When an F atom (bonded to B, and to Hf of the surface) of intact adsorbed BF3 on aminated monoclinic HfO2(001), with 3.8 bridging NH2 and 3.8 bridging OH per nm² (coverage 0.95 per nm²) is calculated with PBEsol ΔSCF on r²SCAN+rVV10 geometries (remark: not checked against measurements; the surface is metastable, as it has a lower form), the F 1s binding energy shift relative to F bonded to B in gas-phase BF3 is -4.36 eV.
We ran r2SCAN on an O atom (bonded to 3 In and 1 Ga at 1.90 to 2.36 Å) in non-crystalline In-Ga oxide of metal composition In:Ga = 2:1 (defect-free, melt-quenched sample 3) (remark: such values missed their lab check; a learned potential made the glass) and found that its ¹⁷O QCC (C_Q) is -1.40 MHz and its electric field gradient asymmetry parameter is 0.67.
We ran r²SCAN with HSE06 band edges on a Sc_C center in silicon carbodiimide nitride (Si2CN4) (Aea2, #41) (remark: such peaks were too low in GaN; this method missed its lab check on levels) and found that its emission peak energy for radiative hole capture in charge state -1 is 1.56 eV.
When an O atom (bonded to O, and to N of the surface) of intact adsorbed O2 on pristine GaN (10-10) facet (surface concentration Γ = 1.01 nm⁻²) is calculated with r²SCAN ΔSCF on r²SCAN+rVV10 geometries (remark: not checked against measurements; less sure, as electrons probably drifted into a level that the hole pulls down), the O 1s core-level shift with respect to O bound to 2 H atoms in gaseous H2O is -1.93 eV and the O 1s final-state shift (screening part only) vs. O bonded to 2 H in H2O(g) is -3.88 eV.
We ran r2SCAN on an O atom (bonded to 2 In and 1 Zn at 1.92 to 2.12 Å) in non-crystalline In–Ga–Zn oxide with [In]:[Ga]:[Zn] = 3:2:1 (defect-free, melt-quenched sample 3) (remark: such values missed their lab check; a learned potential made the glass) and found that its ¹⁷O QCC (C_Q) is 3.41 MHz and its electric field gradient asymmetry parameter is 0.58.
We ran RPBE//r²SCAN+rVV10 on the reaction CdH* + F* → Cd vacancy + CdHF(g) at a top Cd atom (originally bonded to 7 F) on CdF2(111) (1.50 nm² cell) (remark: not checked against measurements; a state may be metastable) and found that its etch product desorption energy is 1.24 eV.
When a Ga atom (neighbours O at 1.83, 1.85, 1.93, 1.99 and 2.18 Å; nearest metal Zn at 2.94 Å; 4.87 Å from the defect) at an O vacancy holding one H (charge 0; as H on metal; the missing O was bonded to 3 Ga; nearest metals Ga at 1.9 Å, Ga at 2.0 Å, Ga at 2.4 Å, Zn at 2.9 Å and Zn at 3.4 Å) in non-crystalline Ga-Zn oxide of metal composition Ga:Zn = 1:1 is calculated with r2SCAN (remark: a learned potential made the glass; it may ionize in a larger cell; this form is never the stable one in HSE06), the local s spin magnetization inside the PAW sphere is 0.004 electrons, the atomic p spin population (PAW sphere) is 0.001 electrons and the d spin density integrated over the atom's PAW sphere is 0.000 electrons.
When Al on Mg's site next to Li on Mg's site in MgO (Fm-3m) (in its lowest form at each charge) is calculated with DD-r²SCAN (remark: the supercell may bias an open shell's anisotropy; not checked against measurements), the minimum dE_f/dε over defect orientations for biaxial tensile strain in the (001) plane, q = +1, EF at the VBM is 39 meV/%, the max. slope of formation energy vs. (001) biaxial tensile strain across orientational variants of the defect, q = +1, EF = VBM is 63 meV/%, the dE_f/dε for uniaxial stress ∥ [110] (ε > 0 in tension, q = +1, EF = E_VBM, min. over orientations) is 17 meV/% and the maximum strain derivative of the defect formation energy over orientations, uniaxial tension along [110], charge state +1, Fermi level at the VBM is 33 meV/%.
We ran DD-PBE0 on HSE06 geometries on C_O-Cu_i in α-aluminium oxide (R-3c, #167) (charge 0, spin 1/2, about C1 symmetry, nucleus: O with 4 Al at 1.92 to 2.07 Å and 1 Cu at 2.05 Å, 2.05 Å from the atom with the most spin) and found that its isotropic ¹⁷O hyperfine constant A_iso is -36.9 MHz, its axial component of the ¹⁷O hyperfine tensor, (A∥ − A_iso)/2 is -7.33 MHz, its CQ(¹⁷O) is 1.79 MHz and its integrated spin magnetization in the atom's Voronoi volume is 0.039 electrons.
When an O atom (bonded to 3 In and 1 Ga; 1.85 Å from the defect) at interstitial H (charge -1; as a hydroxyl; nearest metals Ga at 2.4 Å, Ga at 2.5 Å, In at 2.6 Å, In at 2.7 Å and Zn at 3.2 Å) in non-crystalline In–Ga–Zn oxide with [In]:[Ga]:[Zn] = 3:1:2 is calculated with r2SCAN (remark: such values missed their lab check; a learned potential made the glass; it may ionize in a larger cell; metals trap two of the electrons, and in HSE06 such forms are almost never as stable as charge +1), the ¹⁷O QCC (C_Q) is 2.47 MHz and the electric field gradient asymmetry parameter is 0.70.
We ran HISS on substitutional nitrogen (N_O) with additional hydrogen near the a-HfO2/a-InGaZn4O7 heterointerface (at a depth of 0.5 Å in amorphous InGaZn4O7 from interface 1) (remark: one site in one model; shallow levels aren't counted; the passivant doesn't stay bonded at the defect; a nearby site is lower; a lower state of another sort isn't counted; includes a wider rearrangement of the stack; a more oxidized form may be more stable; its depth differs with its charge) and found that its equilibrium trap charge state with EF at Ev of a-InGaZn4O7 is 6 e.
When a Cl atom (bonded to Si of the surface) of reacted ZrCl4 (split into Cl3Zr (on Si) and Cl (on Si)) on clean Si(111)-(2×2) adatom–rest-atom surface (surface concentration Γ = 0.65 nm⁻²) is calculated with r²SCAN+rVV10 (remark: the real surface's full reconstruction is left out; other products may be lower), the Cl(adsorbate)-Si(surface) bond distance is 2.09 Å and the z coordinate relative to the highest non-hydrogen atom of the slab without adsorbate is 0.9 Å.
We ran r²SCAN on HSE06 geometries on Cl_O-Sc_Zr in baddeleyite (zirconium oxide) (charge -1, spin 1/2, on the O site with 3 Zr at a mean 2.09 Å, about C1 symmetry, nucleus: Sc with 6 O at 2.03 to 2.61 Å and 1 Cl at 2.40 Å, part of the defect, 4.63 Å from the atom with the most spin) (remark: transition-metal guests' couplings missed their lab check) and found that its a_iso(⁴⁵Sc) is 0.63 MHz and its ⁴⁵Sc dipolar hyperfine coupling constant T (A∥ = a_iso + 2T) is 0.18 MHz.
When an O atom (bonded to 1 Si at 1.60 Å and 1 Ti at 1.85 Å with an angle of 140°; bonded to the added Ti; 3.4 Å into the amorphous SiO2 from the electrode's outer plane) at Ti on Si's site (2.6 Å into the amorphous SiO2 from the electrode's outer plane) in a stack of amorphous SiO2 capacitor with Ru(0001) electrodes and 1.1 excess O atoms per nm² is calculated with r²SCAN ΔSCF (remark: atoms' shifts narrowly missed their lab check; one small model of the interface; the oxide's binding energies are probably too high), the O 1s core-electron binding energy (CEBE) from the Fermi level, with one-line calibration to experiment is 530.79 eV.
We ran B3LYP-D4/C-PCM on the second intermediate in the aqueous cleavage of the Si-O bond of Si(C6H5)(OH)2-OSiH3 (a cluster model of a low-k film or a silane's monolayer) by HF (3 further explicit waters, etchant at 1 mol/L, associative path; at this point: adduct) and found that its d(Si–O) for the bond to the leaving group is 1.951 Å, its Si–F distance to the incoming group is 1.709 Å and its ∠(new ligand–central atom–leaving group) is 175 deg.
We ran HSE06 on Ga_Si-Zr_Si in α-quartz silicon dioxide (overall spin moment 1 μB when the defect charge is 0, 0 μB when it is -1) (remark: the pair isn't bound at some charges; such values missed their lab check) and found that its FWHM at 0 K of the luminescence from electron capture by a centre of charge 0 is 0.66 eV.